Calculated properties

Within hybrid DFT (HSE06), CaSe2O5 (Pbca, orthorhombic) is found to have a calculated band gap Eg of 4.90 eV.
Within DFT (r2SCAN), Y5Mg4Zr (P4/mmm, tetragonal) is found to have a nearest-neighbour bond length d(Y–Mg) of 3.28 Å and a nearest-neighbour bond length d(Y–Zr) of 3.36 Å.
Within r2SCAN+rVV10, (C8H14N2)Cl2 (P-1, triclinic) is found to have a nearest-neighbour bond length d(H–N) of 1.03 Å, a nearest-neighbour bond length d(C–H) of 1.09 Å, a nearest-neighbour C–C distance of 1.39 Å and a nearest-neighbour bond length d(H–Cl) of 2.14 Å.
Zn3BeSe4 (I-42m) was studied in DFT (r2SCAN), where its mh (∥ ab) equals 0.65 mₑ and its hole effective mass along c equals 0.64 mₑ.
Within r2SCAN+rVV10, Ba2PI (R-3m, rhombohedral) is found to have a formation energy per atom of -1.71 eV/atom.
Ba4RhSbO8 (Cmmm, orthorhombic) was studied in r2SCAN with spin–orbit coupling, where its hole-band spin splitting equals 0.00 meV, its valence-band spin-splitting coefficient α equals 0.00 eV Å, its conduction band spin-splitting energy equals 0.00 meV and its linear spin-splitting coefficient of the conduction band equals 0.00 eV Å.
Within DFT (r2SCAN), Ba2PdZn3Sn4 (P-4m2, tetragonal) is found to have a per-atom electron population of the occupied Ba(5p) states of 6.0, a Ba 5p-band center vs. EF (occupied states) of -13.67 eV, a per-atom electron population of the occupied Pd(4d) states of 9.5, a Pd 4d-band center vs. EF (occupied states) of -2.85 eV, a per-atom electron population of the occupied Zn(3d) states of 10 and a Zn 3d-band center vs. EF (occupied states) of -7.54 eV.
Within hybrid DFT (HSE06), KBa2CoO4 (I4/mmm, tetragonal) is found to have a calculated direct gap Eg^dir of 3.57 eV.
Ca2Ni2Al3 (C2/m) was studied in DFT (r2SCAN), where its C11 equals 102 GPa, its C12 equals 37.2 GPa, its C13 equals 28.2 GPa, its C22 equals 147 GPa, its C23 equals 62.4 GPa and its C33 equals 156 GPa.
Within DFT (r2SCAN), V6FePt (Amm2, orthorhombic) is found to have a nearest-neighbour bond length d(V–Fe) of 2.51 Å, a nearest-neighbour V–V distance of 2.52 Å and a nearest-neighbour bond length d(V–Pt) of 2.60 Å.
Within DFT (r2SCAN), ordered PdPtSe0.5S1.5 (P-4m2, tetragonal) is found to have a C11 of 174 GPa, a C12 of 49.6 GPa, a C13 of 108 GPa, a C33 of 266 GPa, a C44 of 15.6 GPa and a C66 of 9.0 GPa.
Ca7H12Br2 (P-6, hexagonal) was studied in hybrid DFT (HSE06), where its calculated direct gap Eg^dir equals 4.92 eV and its calculated Eg (with SOC) equals 4.65 eV.
Within r2SCAN+U, Na5MoO5 (C2/m, monoclinic) is found to have an E_above_hull of 40 meV/atom and a ρ of 3.47 g cm⁻³.
Within r2SCAN+rVV10, Al(OH)2Br·2H2O (C2/c, monoclinic) is found to have an electron effective mass at 23° from the a axis of 0.42 mₑ, an electron effective mass at 23° from c* of 0.45 mₑ and a conduction-band effective mass along b of 0.47 mₑ.
RbLaF4 (P4/mmm, tetragonal) was studied in DFT (r2SCAN), where its me* (∥ ab) equals 6.5 mₑ and its electron effective mass along the c axis equals 8.0 mₑ.
Y6ScIn3 (P21/m) was studied in DFT (r2SCAN), where its nearest-neighbour bond length d(Y–In) equals 3.16 Å, its nearest-neighbour bond length d(Y–Sc) equals 3.37 Å and its nearest-neighbour Y–Y distance equals 3.40 Å.
Within DFT (r2SCAN), HgRuF6 (P-1) is found to have an effective density of states in the valence band at 300 K of 3.1e+20 per cm³, a separation of the two highest valence bands in the VBM spin channel of 2.69 eV and a separation of the valence-band edges of the two spin channels of 0.70 eV.
Within DFT (r2SCAN), ScIn5 (Cmmm, orthorhombic) is found to have an absorption cross section per unit volume of a small sphere in water from 400 to 700 nm of 8.9 μm²/μm³ and an absorption cross section per unit volume of a small sphere in water from 700 to 1350 nm of 2.2 μm²/μm³.
Within DFT (r2SCAN), ordered LaNi2Ga0.5Al0.5 (P-3m1, trigonal) is found to have an average atomic basin volume of lanthanum from Bader analysis of 23.0 Å3, an average atomic basin volume of nickel from Bader analysis of 18.0 Å3, an average atomic basin volume of gallium from Bader analysis of 17.8 Å3 and an average atomic basin volume of aluminum from Bader analysis of 10.8 Å3.
NiTc2O8 (C2/m, monoclinic) was studied in r2SCAN+U+rVV10, where its nearest-neighbour bond length d(Tc–O) equals 1.67 Å and its nearest-neighbour bond length d(Ni–O) equals 1.96 Å.
SeS (P1, triclinic) was studied in r2SCAN+rVV10, where its E_above_hull equals 42 meV/atom, its cohesive energy Ec equals 2.85 eV/atom and its ρ equals 3.59 g cm⁻³. As measured, SeS (phase not stated) has a density of 3.06 g/cm³ (273 K).
Within r2SCAN+rVV10, C14H16N6NiO4S2 (P-1, triclinic) is found to have an average atomic basin volume of nickel from Bader analysis of 8.7 Å3, an average atomic basin volume of carbon from Bader analysis of 9.7 Å3, an average atomic basin volume of oxygen from Bader analysis of 17.0 Å3, an average atomic basin volume of nitrogen from Bader analysis of 15.4 Å3, an average atomic basin volume of hydrogen from Bader analysis of 4.3 Å3 and an average atomic basin volume of sulfur from Bader analysis of 30.3 Å3.
Within DFT (r2SCAN), Sc4HfNi5 (P4/mmm, tetragonal) is found to have a shear modulus of 51.2 GPa, an E-modulus of 135 GPa, a negative ratio of transverse to axial strain of 0.32, a ρ of 6.90 g cm⁻³, a hydrostatic bulk modulus of 123 GPa and a universal anisotropy index A^U of 0.00.
Within DFT (r2SCAN), MoMn4Ir (F-43m) is found to have a nearest-neighbour Mn–Mn distance of 2.37 Å, a nearest-neighbour bond length d(Mn–Ir) of 2.79 Å and a nearest-neighbour bond length d(Mo–Mn) of 2.79 Å.